MoNbS3 [P21/m] / rSCAN / average DOS within approximately ±0.2 eV of the Fermi level 0.328 states/eV per atom
Hg3SSe2 [P-3m1], on the lattice of Cd3SSe2 / PBEsol (remark: doubtful) / average DOS within approximately ±0.2 eV of the Fermi level 0.445 states/eV per atom
Co2Pd2Ni [R3m] / PBEsol / average DOS within approximately ±0.2 eV of the Fermi level 1.184 states/eV per atom / spin polarization ratio near the Fermi energy -60.50 % / largest single-site spin moment (m_max) 1.784 μB
hexagonal FeGe [P6/mmm], +1.2% shear strain between [0001] and [1-100] / PBEsol / average DOS within approximately ±0.2 eV of the Fermi level 0.769 states/eV per atom / spin polarization ratio near the Fermi energy -56.49 % / largest single-site spin moment (m_max) 1.347 μB / energy difference ΔE with respect to the unstrained lattice 0.478 meV/atom / τ_shear 0.917 GPa; vs experimental value: unstrained FeGe (hexagonal, P6/mmm): ordered moment 1.7 μB (for Fe, neutron diffraction)
Mo6W [Fmmm], +1.5% biaxial strain in the (001) plane / PBEsol / average DOS within approximately ±0.2 eV of the Fermi level 0.570 states/eV per atom / energy difference ΔE with respect to the unstrained lattice 9.349 meV/atom / average in-plane normal stress (+ tensile, − compressive) 6.604 GPa
NbZr2Hf2N5 [R3m] / r2SCAN / average DOS within approximately ±0.2 eV of the Fermi level 0.302 states/eV per atom
L12 ScPt3 [Pm-3m] / rSCAN / average DOS within approximately ±0.2 eV of the Fermi level 0.665 states/eV per atom / average electron speed at the Fermi level 4.018 10⁵ m/s
rock-salt LaSe / PBEsol / average DOS within approximately ±0.2 eV of the Fermi level 0.509 states/eV per atom / average electron speed at the Fermi level 8.402 10⁵ m/s / polycrystalline shear modulus in the Voigt-Reuss-Hill approximation 31.28 GPa / Young's modulus E in the Hill approximation 82.75 GPa / C11 194.1 GPa / C12 19.59 GPa
SnSTe [P63mc] / optB88-vdW / average DOS within approximately ±0.2 eV of the Fermi level 0.673 states/eV per atom
AlGa3N2Sb2 [Cmm2] / PBEsol / average DOS within approximately ±0.2 eV of the Fermi level 0.301 states/eV per atom
Bi2GaTl [P4/mmm] / PBE (remark: doubtful: the k-mesh, or the interpolation on it, may be too coarse) / average DOS within approximately ±0.2 eV of the Fermi level 0.449 states/eV per atom / average electron speed at the Fermi level 6.514 10⁵ m/s
Ni3PdGe2Si2 [Pm], +2.4% biaxial strain in the (100) plane, other dimensions held / LDA / average DOS within approximately ±0.2 eV of the Fermi level 0.304 states/eV per atom / average in-plane normal stress (+ tensile, − compressive) 7.702 GPa
MoNbGe2Si2 [F222] / PBEsol / average DOS within approximately ±0.2 eV of the Fermi level 0.456 states/eV per atom
TiNb [R-3m] / PBE / average DOS within approximately ±0.2 eV of the Fermi level 1.634 states/eV per atom / average electron speed at the Fermi level 3.918 10⁵ m/s
BiFeSr2O6 [P4/mmm], on the lattice of Sr2FeNbO6 / r2SCAN / average DOS within approximately ±0.2 eV of the Fermi level 0.095 states/eV per atom / spin polarization ratio near the Fermi energy 19.71 % / largest single-site spin moment (m_max) 3.896 μB
In3BP4 [Pmmm] / PBE+D3(BJ) / average DOS within approximately ±0.2 eV of the Fermi level 0.454 states/eV per atom
C15 V2Zr / SCAN / average DOS within approximately ±0.2 eV of the Fermi level 2.003 states/eV per atom
SnCu3Ag3Sb [Pmm2], +2% biaxial strain in the (001) plane / PBE / average DOS within approximately ±0.2 eV of the Fermi level 0.222 states/eV per atom
ZnMn [Pm-3m] / PBEsol / average DOS within approximately ±0.2 eV of the Fermi level 0.519 states/eV per atom / average electron speed at the Fermi level 2.821 10⁵ m/s / spin polarization ratio near the Fermi energy -45.34 % / largest single-site spin moment (m_max) 2.758 μB; vs experimental value: Mn0.50Zn0.50 (alloy, β1, CsCl type, Pm-3m): ordered moment 3.4 μB (for Mn, canted, total Mn moment, neutron diffraction)
Ir [P63/mmc] / PBEsol / average DOS within approximately ±0.2 eV of the Fermi level 0.980 states/eV per atom / E − E_fcc 22.61 meV/atom
GaAgSSe, nanosheet, on the lattice of InGaSSe / PBEsol / average DOS within approximately ±0.2 eV of the Fermi level 0.588 states/eV per atom
PbHgGd [P63/mmc] / PBE (remark: doubtful) / average DOS within approximately ±0.2 eV of the Fermi level 0.921 states/eV per atom / spin polarization ratio near the Fermi energy -63.74 %
Z-phase CrNbN, -1.5% biaxial strain in the (001) plane, other dimensions held / PBE / average DOS within approximately ±0.2 eV of the Fermi level 0.352 states/eV per atom / energy difference ΔE with respect to the unstrained lattice 12.66 meV/atom / average in-plane normal stress (+ tensile, − compressive) -12.61 GPa
WGeSi [Cm], +2.4% uniaxial strain along [100] / PBE / average DOS within approximately ±0.2 eV of the Fermi level 0.176 states/eV per atom